First-principles data

| Compound | Symmetry | Method | PBEsol harmonic phonon heat capacity per unit volume at 298 K [MJ/(m³·K)] |
|---|---|---|---|
| NaHF2 | Pnnm | derived from our DFT code (r2SCAN) and from harmonic phonons (PBEsol) | 2.61 |
| CuF3 | R-3c | derived from ABINIT (r2SCAN) and from harmonic phonons (PBEsol) | 3.13 |
| LiNi3O4 | Cmmm | derived from our DFT code (r2SCAN+U) and from harmonic phonons (PBEsol) | 3.88 |
| rhombohedral La₂ZnCoO₆ | R3̄ | derived from our DFT code (r2SCAN+U) and from harmonic phonons (PBEsol) | 2.92 |
| orthorhombic MgTcB₄ | Immm | derived from VASP (r2SCAN) and from harmonic phonons (PBEsol) | 2.94 |
| rock-salt ZrN | Fm-3m | derived from VASP (r2SCAN) and from harmonic phonons (PBEsol) | 2.70 |
| layered LiCoO2 | R-3m | derived from our DFT code (r2SCAN+U) and from harmonic phonons (PBEsol) | 3.75 |
| rhombohedral Ca₂NiFeO₆ | R3̄ | derived from our DFT code (r2SCAN+U) and from harmonic phonons (PBEsol) | 3.22 |